Calculated properties

[DFT-PBEsol] Mn3AgN [P-4m2]: total magnetic moment per atom = 0.00 μB per atom
[MS-B86bl] V3Mn2Co [P4/mmm]: total magnetic moment per atom = 0.30 μB per atom
[r²SCAN+rVV10] Ti3Co4Zn [R-3m]: total magnetic moment per atom = 0.25 μB per atom
[DFT (r2SCAN)] Mn2AlB2 MAB phase [Cmmm], +2% biaxial strain in the (001) plane: total magnetic moment per atom = 0.21 μB per atom
[optB86b-vdW] CoPtNi2 [F222]: total magnetic moment per atom = 0.84 μB per atom
[DFT (r2SCAN)] Sr2TiRuO6 [I4/m], pressure: 10 GPa: total magnetic moment per atom = 0.20 μB per atom
[LAK] Heusler FeCo2Ge, -0.8% uniaxial strain parallel to [111]: total magnetic moment per atom = 1.50 μB per atom [measured: unstrained FeCo2Ge (Fm-3m): saturation moment per atom = 1.39 μB (at 4.2 or 5 K)]
[r²SCAN+rVV10] MnRuNiAl [F-43m], +1.5% uniaxial strain along [001]: total magnetic moment per atom = 1.02 μB per atom
[DFT (LDA)] ScRh2Ni [P4/mmm], in the unit cell of ScRh2Pt: total magnetic moment per atom = 0.00 μB per atom
[OFR2] CdMn2ZrO6 [R3]: total magnetic moment per atom = 0.80 μB per atom
[DFT-PBEsol] NaTbO2 [I41/amd]: total magnetic moment per atom = 1.50 μB per atom
[hybrid DFT (HSE06)] CoIn4 [Ccce], in the unit cell of CoSn4 (remark: doubtful): total magnetic moment per atom = 0.36 μB per atom
[LAK] PdMnO2 [R-3m], on the lattice of PdCoO2: total magnetic moment per atom = 0.52 μB per atom
[MS1] K3MgCuBiO6 [C2]: total magnetic moment per atom = 0.08 μB per atom
[DFT (r2SCAN)] ScCo4Au [F-43m]: total magnetic moment per atom = 1.06 μB per atom
[DFT (r2SCAN)] MnRh2Al3 [P4/mmm], biaxial ε_∥ = +1.5%, (001) plane: total magnetic moment per atom = 0.45 μB per atom
[rVV10] MnZnS2 [P-4m2], in the unit cell of MnZnSe2: total magnetic moment per atom = 0.00 μB per atom
[DFT-PBEsol] Ba2CrSbO6 [Fm-3m], biaxial ε_∥ = +0.75%, (111) plane: total magnetic moment per atom = 0.30 μB per atom
[LDA+U] Cs2PuCl6 [P-3m1], +2.4% biaxial strain in the (11-20) plane, other dimensions held: total magnetic moment per atom = 0.44 μB per atom
[DFT (LDA)] CuNiO2 [C2/m], biaxial ε_∥ = +0.5%, (001) plane: total magnetic moment per atom = 0.24 μB per atom
[r²SCAN+D3(BJ)-ATM] KRhF6 [R-3]: total magnetic moment per atom = 0.25 μB per atom
[DFT (LDA)] Co7Al [Fm-3m]: total magnetic moment per atom = 1.16 μB per atom
[WC] L12 PtNi3 [Pm-3m], +1.5% equibiaxial strain in (001), other strain components zero: total magnetic moment per atom = 0.61 μB per atom [measured: unstrained PtNi3 (Cu3Au type (L1_2), ordered, Pm-3m): saturation moment per atom = 0.38 μB (annealed, ordered; extrapolated to 0 K)]
[DFT (LDA)] VZr2Se2S4 [C2/m]: total magnetic moment per atom = 0.11 μB per atom